crystal; space group; theory; result
Ag4BaAs3; No. 123; DFT-r2SCAN; "nearest neighbours (As–As) 2.48 Å; nearest neighbours (Ag–As) 2.72 Å; nearest neighbours (Ba–As) 3.47 Å"
CaYIr2Ga; Imm2; DFT-r2SCAN; "nearest neighbours (Ir–Ga) 2.55 Å; nearest neighbours (Y–Ir) 2.96 Å; nearest neighbours (Ca–Ir) 2.97 Å"
Lu2CTe; No. 194; DFT-r2SCAN; "nearest neighbours (Lu–C) 2.50 Å; nearest neighbours (Lu–Te) 3.04 Å"
CrHf2Si2; No. 127; DFT-r2SCAN; "nearest neighbours (Si–Si) 2.41 Å; nearest neighbours (Cr–Si) 2.54 Å; nearest neighbours (Hf–Si) 2.65 Å"
CuPd3Y4; No. 25; DFT-r2SCAN; "nearest neighbours (Pd–Cu) 2.77 Å; nearest neighbours (Pd–Pd) 2.89 Å; nearest neighbours (Y–Pd) 2.89 Å"
TaSc2N3; No. 62; DFT-r2SCAN; "nearest neighbours (Ta–N) 2.19 Å; nearest neighbours (Sc–N) 2.21 Å"
PaAsTe; No. 139; r²SCAN+rVV10; "nearest neighbours (Pa–As) 2.88 Å; nearest neighbours (Pa–Te) 3.22 Å"
InSr2SbTe5; No. 36; r²SCAN+rVV10; "nearest neighbours (In–Te) 2.74 Å; nearest neighbours (Sb–Te) 2.87 Å; nearest neighbours (Sr–Te) 3.35 Å"
ScMnAc2O6; No. 123; r²SCAN+U; "nearest neighbours (Mn–O) 1.92 Å; nearest neighbours (Sc–O) 2.03 Å; nearest neighbours (Ac–O) 2.81 Å"
K3Cu2NiF9; P-3m1; r²SCAN+U; "nearest neighbours (Cu–F) 2.00 Å; nearest neighbours (Ni–F) 2.00 Å; nearest neighbours (K–F) 2.83 Å"
InAgFrF6; No. 2; DFT-r2SCAN; "nearest neighbours (In–F) 2.02 Å; nearest neighbours (Ag–F) 2.06 Å; nearest neighbours (Fr–F) 3.08 Å"
NbCuK2S4; No. 70; r²SCAN+rVV10; "nearest neighbours (Nb–S) 2.29 Å; nearest neighbours (Cu–S) 2.30 Å; nearest neighbours (K–S) 3.37 Å"
Pd6Cu2Zn; Fmmm; DFT-r2SCAN; "nearest neighbours (Pd–Cu) 2.58 Å; nearest neighbours (Pd–Zn) 2.60 Å"
AmAgRaTe3; No. 63; r²SCAN+rVV10; "nearest neighbours (Ag–Te) 2.80 Å; nearest neighbours (Am–Te) 3.12 Å; nearest neighbours (Ra–Te) 3.55 Å"
GaRh2B2; No. 139; DFT-r2SCAN; "nearest neighbours (B–B) 2.13 Å; nearest neighbours (Rh–B) 2.15 Å; nearest neighbours (Rh–Ga) 2.61 Å"
Ir2Co3La8; No. 12; DFT-r2SCAN; "nearest neighbours (La–Co) 2.65 Å; nearest neighbours (La–Ir) 2.86 Å"
PtFeLa2Si4; No. 38; DFT-r2SCAN; "nearest neighbours (Fe–Si) 2.39 Å; nearest neighbours (Pt–Si) 2.40 Å; nearest neighbours (Si–Si) 2.42 Å; nearest neighbours (La–Si) 3.19 Å"
Ca3YAl8; R3m; DFT-r2SCAN; "nearest neighbours (Al–Al) 2.79 Å; nearest neighbours (Y–Al) 3.26 Å; nearest neighbours (Ca–Al) 3.27 Å"
Ti2GaAl2; P4/m; DFT-r2SCAN; "nearest neighbours (Ti–Ga) 2.66 Å; nearest neighbours (Al–Al) 2.68 Å; nearest neighbours (Ga–Al) 2.76 Å"
Co19Y5; No. 166; DFT-r2SCAN; "nearest neighbours (Co–Co) 2.37 Å; nearest neighbours (Y–Co) 2.89 Å"
AlHf2Ge4; No. 115; DFT-r2SCAN; "nearest neighbours (Al–Ge) 2.50 Å; nearest neighbours (Ge–Ge) 2.65 Å; nearest neighbours (Hf–Ge) 2.77 Å"
Fr2RbBiF6; P21/c; DFT-r2SCAN; "nearest neighbours (Bi–F) 2.27 Å; nearest neighbours (Rb–F) 2.72 Å; nearest neighbours (Fr–F) 3.10 Å"
SnVNb; No. 107; DFT-r2SCAN; "nearest neighbours (Nb–V) 2.74 Å; nearest neighbours (Nb–Sn) 2.86 Å"
RuCuSrO6; No. 5; DFT-r2SCAN; "nearest neighbours (Ru–O) 1.75 Å; nearest neighbours (Cu–O) 1.79 Å; nearest neighbours (Sr–O) 2.47 Å"